DFT results

Task: estimate the r2SCAN with HSE06 band edges result for a Pd dopant on a Ta site (Pd(Ta)) in LiNbO3-type LiTaO₃ (remark: a charge may not be stable; a further charge may be stable).
Answer: lowest charge state that is stable -5 e

Q: What does r2SCAN+rVV10//rev-vdW-DF2 give for SiH₃CH₃ on C₆H₆-covered C54 TiSi₂(111) (Si-terminated, initially 1.7 C₆H₆/nm²) (cell cross-section 1.82 nm^2) (remark: the same calculation in rev-vdW-DF2 missed its lab check on clean surfaces; an adsorbed state may be short-lived)?
A: The adsorbate binding energy (negative = attractive) is -0.49 eV.

Q: What does r2SCAN give for a-In-Sn-Zn-O (In:Sn:Zn = 1:1:1) containing an H_i defect (charge +1, hydroxyl O bonded to Sn at 2.15 Å and In at 2.19 and 2.46 Å, next O at 1.49 Å from H) (remark: a learned potential made the glass; this method's wavenumbers just missed their lab check)?
A: The calculated harmonic O-H stretch frequency is 2390 1/cm, the d(O–H) is 1.035 angstrom and the Bader atomic charge of H is 0.62 e.

Q: What does r2SCAN give for P at the coincidence-site interface joining Rh(111) to TiN(001) (1.00 nm² of interface per solute atom, surface cell ratio 16:11, relative rotation 4.3°, residual TiN strain 2.4% / -0.8%) (remark: not checked against measurements; an idealized interface, with no sites tried inside the TiN; the host has moments that may be an artifact)?
A: The ΔE_seg (free surface) for a solute moving from a bulk Rh substitutional site onto the Rh fracture surface, negative if bound is -1.89 eV.

Q: What does HSE06 on r2SCAN geometries give for an O atom (bonded to 3 Ga; 3.37 Å from the defect) at an O vacancy (charge +2; the missing O was bonded to 2 Ga and 1 Zn; nearest metals Ga at 2.0 Å, Ga at 2.1 Å, Zn at 2.5 Å, Ga at 3.6 Å and Zn at 3.7 Å) in amorphous gallium zinc oxide with an atomic Ga:Zn ratio of 5:1 (remark: such values missed their lab check; a learned potential made the glass)?
A: The ¹⁷O C_Q is 5.61 MHz.

Task: estimate the HSE06 result for In on Si's site near the interface of amorphous SiO2 on amorphous InGaZnO4 (model 2) (0.3 Å into the amorphous SiO2 from interface 1, at a site bonded to 4 O) (remark: one site in one model; this method missed its lab check).
Answer: Fermi-contact term A_iso for O-17, atom of highest spin density, q = 0 -48.1 MHz

Q: What does rev-vdW-DF2//r2SCAN+rVV10 give for the reaction N-SiH2(NEt2)* + NH3 + NH3 → N-SiH2(NH2)* + HNEt2 + NH3 (co-reactant's ligand exchange; following N-H* + SiH2(NEt2)2 → N-SiH2(NEt2)* + HNEt2; the grafted Si is bonded to one NH of the surface) on β-Si3N4(0001) with 6.0 NH2 and 6.0 NH per nm² (1.50 nm² cell) (remark: r2SCAN+rVV10 missed its lab check on barriers)?
A: The forward barrier from the adsorbed state is 1.13 eV, the transition state energy ETS referenced to the non-interacting reactants is 0.47 eV and the ΔE‡_rev (adsorbed products → TS) is 1.05 eV.

Q: What does r2SCAN give for solute Rh at a Σ = 3 (110) twist boundary in BCC Mo (one impurity atom per 0.84 nm²) (remark: only its sign was checked against measurements)?
A: The solute-induced change in the work of separation per solute atom in the Rice-Wang model, solute staying where cleavage leaves it (negative = embrittling) is -0.42 eV and the ΔW_sep (solute at its as-cleaved surface site) is -0.08 J/m^2.

Q: What does rev-vdW-DF2 give for an interstitial sulfur impurity just beneath the (0001) face of titanium (S in its lowest-energy position at 2.15–4.3 Å depth, 1.9 atoms nm⁻²) (remark: magnetic, but relaxed without spin)?
A: The frozen-host frequency of the lowest-lying of the three vibrational modes of the sulfur atom is 350 1/cm, the vibrational wavenumber of S in the frozen host (intermediate mode of three) is 353 1/cm and the highest of the three vibrational frequencies of S (host atoms fixed) is 405 1/cm.

Q: What does rev-vdW-DF2 give for Ru(acac)2(CO)2 adsorbed on Ru(0001) precovered with 7.5 O per nm² (1.59 nm² cell, acac: acetylacetonate)?
A: The sum of net atomic Bader charges over the adsorbate is -0.52 e, the ΔΦ_ads is -1.52 eV and the highest harmonic wavenumber of the adsorbate is 3116 1/cm.

Q: What does r2SCAN+rVV10 give for MoF6 adsorbed on bare bixbyite Y2O3(111) (coverage 0.52 per nm², intact) (remark: at best metastable, as a reacted form is lower in r2SCAN+rVV10)?
A: The shortest F-Y bond length between adsorbate and surface is 2.30 angstrom, the shortest Mo-O bond length between adsorbate and surface is 1.81 angstrom and the largest Δd(Mo-F) on adsorption is 0.251 angstrom.

Q: What does PBEsol give for a Zn cluster with 4 atoms on θ-TaN(0001), the next N sites being fully occupied by NH (most stable structure located, not reacted with the substrate) (remark: the same calculation in r2SCAN+rVV10 missed its lab check; a larger cell may hold a lower, longer shape; an idealized termination)?
A: The energy released per atom when isolated adatoms aggregate into the cluster (positive if exothermic) is 0.39 eV, the formation energy per atom relative to the bulk metal is 1.06 eV and the Eb/n relative to isolated gas-phase atoms (positive = bound) is 0.52 eV.

Task: estimate the HSE06 result for an O vacancy with 2 N in place of 2 O beside it near the interface of amorphous Al2O3 on β-Ga2O3(-201) (in the amorphous Al₂O₃, 1.1 Å away from interface 1) (remark: one site in one model; a lower structure may be missing; involves a charge at which two N have bonded as N2 or its anion; the defect moves or rebonds away from this site; includes a wider rearrangement of the stack; not checked against measurements).
Answer: passivation reaction energy (negative if exothermic) exchanging atoms with N2 molecules and O2 molecules (Fermi level at mid-gap of β-Ga2O3) 5.55 eV

Task: estimate the r2SCAN result for a La dopant on a Hf site paired with a W dopant on a Hf site (La(Hf)–W(Hf)) in ordered Hf₀.₅Zr₀.₅O₂ (Pc, No. 7) (+1 charge state, polar o-phase, Hf and Zr ordered on alternate (001) planes).
Answer: q_Bader(O) for one atom 3.2 Å from the defect center -1.25 e, partial charge q from Bader analysis of one O atom 3.7 Å away from the defect center, the lower in signed value of 2 types there -1.34 e, partial charge q from Bader analysis of one O atom 3.7 Å away from the defect center, the higher in signed value of 2 types there -1.23 e, q_Bader(O) for one atom 3.9 Å from the defect center -1.31 e, q_Bader(O) for one atom 4.0 Å from the defect center -1.32 e and q_Bader(O) for one atom 4.1 Å from the defect center -1.33 e

Q: What does HISS give for a Zn dopant on a Ga site paired with a vacant Ga site (Zn(Ga)–Va(Ga)) in GaN (overall spin moment 0 μB when the defect charge is 0, 1 μB when it is -1, metastable arrangement when it is -1) (remark: the same atoms are lower as another defect)?
A: The mass-weighted displacement ΔQ between charge states 0 and -1 is 2.15 amu^½ Å and the largest single-atom relaxation between charge states 0 and -1 is 0.12 angstrom.

Q: What does PBEsol ΔSCF on r2SCAN+rVV10 geometries give for a surface Hf atom (bonded to 6 O, and to I of the adsorbate; 3.2 Å below the adsorbate-free surface's top heavy atom) beside reacted SiI4 (split into I3Si (on O) and I (on Hf)) on amorphous HfO₂ with a surface OH density of 6.7 nm⁻² (surface coverage 0.84 nm⁻²) (remark: its lab check passed, but had no case like this; one small patch, and a learned potential made the glass; its calibration, in a metal, may not carry over; other products may be lower; less sure for a transition metal in a compound)?
A: The Hf 4f7/2 binding energy (referenced to the vacuum level of the adsorbate-free surface, calibrated to one measured line) is 20.46 eV.

Task: estimate the r2SCAN result for ZrN (Fm-3m) (in tension along [210], other stresses relaxed).
Answer: transverse strain perpendicular to the loading direction and to [001] at 1% tensile strain -0.3 %, transverse strain perpendicular to the loading direction and to [001] at 2.5% tensile strain -0.8 %, transverse strain perpendicular to the loading direction and to [001] at 5% tensile strain -1.5 %, transverse strain perpendicular to the loading direction and to [001] at 7.5% tensile strain -2.2 %, transverse strain perpendicular to the loading direction and to [001] at 10% tensile strain -2.9 % and transverse strain perpendicular to the loading direction and to [001] at 12.5% tensile strain -3.4 %

Q: What does RPBE at r2SCAN's lattice give for an Al dopant on an In site paired with a N dopant on an O site (Al(In)–N(O)) in bixbyite In₂O₃ (charge 0, C1 symmetry, local vibrational mode: the 3rd highest of 3, in a phonon gap) (remark: its lab check passed, but had no case like this)?
A: The mode frequency (harmonic) is 272 1/cm.

Q: What does r2SCAN+rVV10 give for Mg and Hf co-doped wurtzite AlN (8.33% and 8.33% of cation sites, respectively) ((0001) film with εxx = εyy = +2% in the film plane, one Al₄₀Mg₄Hf₄N₄₈ SQS supercell, all dipoles reversed together via the layered hexagonal structure) (remark: this method missed its lab check; real films switch at far lower fields)?
A: The intrinsic coercive field from the maximum slope of the switching path, forward is 20.6 MV/cm and the backward intrinsic coercive field (maximum-slope estimate from the switching path) is 20.3 MV/cm.

Task: estimate the rev-vdW-DF2//r2SCAN+rVV10 result for CH4 adsorbed on fluorinated wurtzite ZnO(0001), with 5.6 bridging F per nm² (coverage 0.92 per nm², intact) (remark: not checked against measurements; the slab has an unscreened polarization field).
Answer: electronic adsorption energy ΔE_ads, exothermic negative -0.23 eV

Q: What does r2SCAN+rVV10//rev-vdW-DF2 give for the reaction Ru(acac)3(g) + 3 Al(C2H5)3(g) → RuAl(s) + 2 Al(C2H5)2(acac)(g) + 3/4 CHCCCH(g) + 5 C2H4(g) + 2 CO(g) + 21/4 H2(g) (acac: acetylacetonate) (remark: this method missed its lab check, putting depositions too far uphill)?
A: The E_elec(products) − E_elec(reactants) is 5.84 eV, the thermodynamic driving force as ΔG of reaction at 200 °C, each gas at 1 bar is -2.68 eV, the thermodynamic driving force as ΔG of reaction at 300 °C, each gas at 1 bar is -4.15 eV and the thermodynamic driving force as ΔG of reaction at 400 °C, each gas at 1 bar is -5.62 eV.

Task: estimate the r2SCAN result for H diffusion along the coincidence interface of Cu(111) with O-terminated α-quartz SiO2(0001) (matched at 4:1 surface cells, rotated by 0°, SiO2 strained by 2.8% and 2.8%) (remark: this method missed its lab check; an idealized interface).
Answer: interstitial H Em ∥ [-101] 1.09 eV and interstitial H Em ∥ [1-21] 1.12 eV

Q: What does r2SCAN+rVV10 give for H adsorbed on clean Nb(110), coverage 1.1 nm⁻² (0.92 nm^2 surface supercell) (remark: from a provisional projection)?
A: The pre-modification mean ICOHP of the Nb-Nb back bonds that survive, at surface Nb that becomes bonded to 1 added H is -2.13 eV and the bond-averaged ICOHP for intact back bonds from surface Nb with 1 added H to neighboring Nb, after modification is -2.02 eV.

Q: What does HISS give for V_O near the interface of Al₂O₃ with cation-terminated In₀.₅Ga₀.₅As(001) (interface 1 (cation-terminated upper (001) face of In₀.₅Ga₀.₅As under Al₂O₃), 0.1 Å into In₀.₅Ga₀.₅As) (remark: one site in one model; shallow levels aren't counted)?
A: The stable charge state q for EF anywhere in the In₀.₅Ga₀.₅As band gap is 0.00 e.

Q: What does r2SCAN on r2SCAN+rVV10 geometries give for the reaction Ge-Se + HCl → Ge-Cl + H-Se of one molecule with one Ge-Se bond in a-GeSe₂ (mean value for 3 representative bonds) (remark: barely checked against measurements; a learned potential made the glass; probably about 0.2 eV too low, to judge by coupled cluster on molecules)?
A: The transition-state energy relative to the gas-phase molecule and pristine glass is 1.28 eV and the activation energy Ea from the lowest-energy pre-reaction state at the bond is 0.91 eV.

Q: What does HSE06 give for an Al dopant on a Si site paired with a N dopant on an O site (Al(Si)–N(O)) in zircon-type HfSiO₄ (charge +3, spin 1/2, about C1 symmetry, nucleus: O with 1 Si at 1.63 Å and 2 Hf at 2.14 to 2.22 Å, 3.14 Å from the atom with the most spin)?
A: The ¹⁷O isotropic hyperfine coupling constant is -1.36 MHz, the ¹⁷O dipolar hyperfine coupling T (A∥ = a_iso + 2T) is -1.00 MHz, the ¹⁷O CQ is -2.43 MHz, the electric field gradient asymmetry parameter is 0.77, the net unpaired spin inside the atomic Voronoi polyhedron is 0.005 electrons and the local p-channel spin population (PAW-sphere projection) is 0.004 electrons.

Q: What does RPBE//r2SCAN+rVV10 give for the reaction I(g) → I(surface) on initially bare W(110), after adsorbing 1.2 I per nm² (0.85 nm² cell) (remark: r2SCAN+rVV10 missed its lab check)?
A: The average reaction energy from zero to this coverage is -2.96 eV.

Task: estimate the r2SCAN result for Mn diffusion along the Σ9 (114)[1-10] symmetric tilt grain boundary in fcc Cu (remark: this method missed its lab check).
Answer: Em of the substitutional Mn–Cu vacancy pair along [1-10] 0.71 eV and Em of the substitutional Mn–Cu vacancy pair along [22-1] 0.95 eV

Q: What does RPBE on r2SCAN geometries give for Cd on C's site in Ti2AlC (P63/mmc) (remark: not checked against measurements)?
A: The heat of solution of cadmium (references: bulk Cd, diamond-phase carbon) is 7.83 eV.

Q: What does r2SCAN molecular dynamics give for the recoil ejection of SiF3 from the surface of rearranged form of amorphous SiO2 with OH, then modified (added HF: 5.5 per nm²) (kick along the outward normal to the group SiF3 as a whole, which has 2 Si-O bonds to the surface and whose Si lies 1.77 Å below the highest atom, 1.45 nm² cell at 0 K) (remark: not checked against measurements; it probably comes clear as an ion, and the cost of making it neutral is counted; a learned potential made the glass; the threshold for a recoil of one of its atoms alone could be quite different)?
A: The threshold recoil energy Eth is 23.1 eV and the ratio of the recoil energy threshold to the removal energy with atoms held fixed is 2.30.

Task: estimate the r2SCAN+rVV10//rev-vdW-DF2 result for the reaction C2H6* → C2H5* + H* on Al/Cu-terminated θ-CuAl2(101) (remark: not checked against measurements).
Answer: reaction energy for separately adsorbed reactants and products -0.06 eV

Q: What does r2SCAN give for an O atom (bonded to 1 In, 1 Ga and 2 Zn; 3.83 Å from the defect) at interstitial H (charge +1; as a hydroxyl; nearest metals Zn at 2.5 Å, In at 2.7 Å, Zn at 3.0 Å, Zn at 3.1 Å and Ga at 3.4 Å) in amorphous InGaZnO4 of low density (5.24 g/cm³) (remark: such values missed their lab check; a learned potential made the glass; includes a lasting rearrangement of the glass)?
A: The ¹⁷O C_Q is -1.16 MHz and the quadrupolar asymmetry parameter ηQ is 0.34.